Simulation summary

| Crystal | Symmetry | Method | Remark | Vox vs. Li [V] | Reduction potential vs. Li [V] |
|---|---|---|---|---|---|
| Li2MgF4 | Imma | r2SCAN meta-GGA | the crystal is unstable | 6.27 | 0.67 |